Within DFT-r2SCAN, β-Ga2O3 (C2/m) with Hf on 8.33% of the Ga sites (3.2×10²¹ cm⁻³) (periodic array of neutral dopants, site beside 6 O, at the undoped r2SCAN lattice) (remark: not checked against measurements) is found to have a spin-orbit correction to the Fermi energy measured from the conduction band minimum of the undoped host with rigid bands at the same electron density of 0.000 eV.

Cd-doped GaAs (F-43m, 6.25% of Ga sites substituted, 1.4×10²¹ cm⁻³) (periodic dopants in charge state q = 0, undoped lattice parameters from r2SCAN) was studied in DFT-r2SCAN (remark: not checked against measurements), where its SOC-induced change in E_VBM − E_F (undoped host, rigid-band approximation, same hole concentration) equals 0.102 eV.

Ge (Fd-3m) with Ga on 0.781% of the Ge sites (3.4×10²⁰ cm⁻³) (periodic array of neutral dopants, at the undoped r2SCAN lattice, conduction band edge taken at L) was studied in DFT-r2SCAN (remark: not checked against measurements), where its SOC-induced change in E_VBM − E_F (undoped host, rigid-band approximation, same hole concentration) equals 0.088 eV.

4H-SiC (space group P6₃mc) in which As replaces 2.78% of the Si atoms (1.3×10²¹ cm⁻³) (periodic array of neutral dopants, site beside 4 C (quasi-cubic), at the undoped r2SCAN lattice, site symmetry 3m) was studied in DFT-r2SCAN (remark: not checked against measurements; another form is close in energy, and other methods may prefer it), where its spin-orbit correction to the Fermi energy measured from the conduction band minimum of the undoped host with rigid bands at the same electron density equals 0.000 eV.

Si (Fd-3m) with As on 3.12% of the Si sites (1.5×10²¹ cm⁻³) (periodic array of neutral dopants, at the undoped r2SCAN lattice) was studied in DFT-r2SCAN (remark: not checked against measurements), where its spin-orbit correction to the Fermi energy measured from the conduction band minimum of the undoped host with rigid bands at the same electron density equals 0.000 eV.

2H-phase WSe2 (P63/mmc) with 4.17% Ta-for-W substitution (dopant concentration 6.7×10²⁰ cm⁻³) (layered bulk, ordered array of neutral dopants, undoped r2SCAN+rVV10 cell) was studied in r2SCAN on r2SCAN+rVV10 geometries (remark: not checked against measurements), where its SOC-induced change in E_VBM − E_F (undoped host, rigid-band approximation, same hole concentration) equals -0.056 eV.

Within DFT-r2SCAN, zinc-blende SiC (3C, F-43m) containing 4.5×10²⁰ Al atoms/cm³ in place of 0.926% of the Si atoms (periodic dopants in charge state q = 0, undoped lattice parameters from r2SCAN) (remark: not checked against measurements) is found to have a SOC-induced change in E_VBM − E_F (undoped host, rigid-band approximation, same hole concentration) of 0.004 eV.

GaAs (F-43m) with Sn on 1.56% of the Ga sites (3.4×10²⁰ cm⁻³) (periodic array of neutral dopants, at the undoped r2SCAN lattice) was studied in DFT-r2SCAN (remark: not checked against measurements), where its spin-orbit correction to the Fermi energy measured from the conduction band minimum of the undoped host with rigid bands at the same electron density equals -0.001 eV.

bulk InAs (F-43m) in which 3.12% of the indium sites are occupied by magnesium (impurity density 5.6×10²⁰ cm⁻³) (periodic doping with neutral atoms, cell held at the pristine r2SCAN+rVV10 size and shape) was studied in DFT-r2SCAN (remark: not checked against measurements), where its SOC-induced change in E_VBM − E_F (undoped host, rigid-band approximation, same hole concentration) equals 0.095 eV.

Within DFT-r2SCAN, Ge:Bi (Fd-3m, [Bi] = 6.8×10²⁰ cm⁻³, 1.56% of Ge sites) (periodic array of neutral dopants, at the undoped r2SCAN lattice, conduction band edge taken at L) (remark: not checked against measurements) is found to have a spin-orbit correction to the Fermi energy measured from the conduction band minimum of the undoped host with rigid bands at the same electron density of 0.000 eV.

2H-MoS2 (P63/mmc) with P on 1% of the S sites (3.7×10²⁰ cm⁻³) (bulk layered crystal, periodic array of neutral dopants, at the undoped r2SCAN+rVV10 lattice) was studied in r2SCAN on r2SCAN+rVV10 geometries (remark: not checked against measurements), where its SOC-induced change in E_VBM − E_F (undoped host, rigid-band approximation, same hole concentration) equals 0.000 eV.

Within DFT-r2SCAN, 4H-SiC (P63mc) with Al on 0.781% of the Si sites (3.8×10²⁰ cm⁻³) (periodic array of neutral dopants, site beside 4 C (hexagonal), at the undoped r2SCAN lattice, site symmetry 3m) (remark: not checked against measurements; another form is close in energy, and other methods may prefer it) is found to have a SOC-induced change in E_VBM − E_F (undoped host, rigid-band approximation, same hole concentration) of 0.004 eV.

Si3Ge (P-4m2) with Bi on 12.5% of the Ge sites (1.5×10²¹ cm⁻³) (ordered alloy, periodic array of neutral dopants, at the undoped r2SCAN lattice) was studied in DFT-r2SCAN (remark: not checked against measurements), where its spin-orbit correction to the Fermi energy measured from the conduction band minimum of the undoped host with rigid bands at the same electron density equals 0.000 eV.

Within DFT-r2SCAN, bulk SiGe (F-43m) in which 3.7% of the germanium sites are occupied by indium (impurity density 8.7×10²⁰ cm⁻³) (ordered alloy, neutral dopants in a periodic supercell, undoped r2SCAN lattice parameters) (remark: not checked against measurements) is found to have a SOC-induced change in E_VBM − E_F (undoped host, rigid-band approximation, same hole concentration) of 0.055 eV.

Within DFT-r2SCAN, ZnO (P63mc) with Nb on 2.78% of the Zn sites (1.2×10²¹ cm⁻³) (periodic array of neutral dopants, at the undoped r2SCAN lattice, site symmetry m) (remark: not checked against measurements; another form is close in energy, and other methods may prefer it; dopant states pin the Fermi level, so the carrier count is an estimate) is found to have a spin-orbit correction to the Fermi energy measured from the conduction band minimum of the undoped host with rigid bands at the same electron density of 0.000 eV.

bulk SiGe (F-43m) in which 0.926% of the germanium sites are occupied by indium (impurity density 2.2×10²⁰ cm⁻³) (ordered alloy, neutral dopants in a periodic supercell, undoped r2SCAN lattice parameters) was studied in DFT-r2SCAN (remark: not checked against measurements), where its SOC-induced change in E_VBM − E_F (undoped host, rigid-band approximation, same hole concentration) equals 0.051 eV.

Within DFT-r2SCAN, In2O3 (Ia-3) doped with tantalum to 9.5×10²⁰ cm⁻³ (3.12% of the indium sites) (periodic array of neutral dopants, site beside 6 O, at the undoped r2SCAN lattice, site symmetry 2) (remark: not checked against measurements; another form is close in energy, and other methods may prefer it) is found to have a spin-orbit correction to the Fermi energy measured from the conduction band minimum of the undoped host with rigid bands at the same electron density of -0.002 eV.

Within DFT-r2SCAN, GaN:Mg (P6₃mc) with [Mg] = 6.1×10²⁰ cm⁻³ (1.39% of Ga sites) (periodic dopants in charge state q = 0, undoped lattice parameters from r2SCAN) (remark: not checked against measurements) is found to have a SOC-induced change in E_VBM − E_F (undoped host, rigid-band approximation, same hole concentration) of 0.002 eV.

Within DFT-r2SCAN, GaAs (F-43m) with Si on 3.12% of the As sites (6.9×10²⁰ cm⁻³) (periodic array of neutral dopants, at the undoped r2SCAN lattice) (remark: not checked against measurements) is found to have a SOC-induced change in E_VBM − E_F (undoped host, rigid-band approximation, same hole concentration) of 0.097 eV.

ZnO:Ga (P6₃mc) with [Ga] = 8.8×10²⁰ cm⁻³ (2.08% of Zn sites) (periodic dopants in charge state q = 0, undoped lattice parameters from r2SCAN) was studied in DFT-r2SCAN (remark: not checked against measurements), where its spin-orbit correction to the Fermi energy measured from the conduction band minimum of the undoped host with rigid bands at the same electron density equals 0.000 eV.

2H-MoS2 (P63/mmc) with As on 1% of the S sites (3.7×10²⁰ cm⁻³) (bulk layered crystal, periodic array of neutral dopants, at the undoped r2SCAN+rVV10 lattice) was studied in r2SCAN on r2SCAN+rVV10 geometries (remark: not checked against measurements), where its SOC-induced change in E_VBM − E_F (undoped host, rigid-band approximation, same hole concentration) equals 0.000 eV.

Ge:Al (Fd-3m, [Al] = 8.1×10²⁰ cm⁻³, 1.85% of Ge sites) (periodic array of neutral dopants, at the undoped r2SCAN lattice, conduction band edge taken at L) was studied in DFT-r2SCAN (remark: not checked against measurements), where its SOC-induced change in E_VBM − E_F (undoped host, rigid-band approximation, same hole concentration) equals 0.090 eV.

Within DFT-r2SCAN, P-4m2 Si3Ge with 3.8×10²⁰ B atoms/cm³ occupying 3.12% of the Ge positions (ordered alloy, neutral dopants in a periodic supercell, undoped r2SCAN lattice parameters) (remark: not checked against measurements) is found to have a SOC-induced change in E_VBM − E_F (undoped host, rigid-band approximation, same hole concentration) of 0.036 eV.

Within DFT-r2SCAN, bulk SiGe (F-43m) in which 3.7% of the silicon sites are occupied by indium (impurity density 8.7×10²⁰ cm⁻³) (ordered alloy, neutral dopants in a periodic supercell, undoped r2SCAN lattice parameters) (remark: not checked against measurements) is found to have a SOC-induced change in E_VBM − E_F (undoped host, rigid-band approximation, same hole concentration) of 0.055 eV.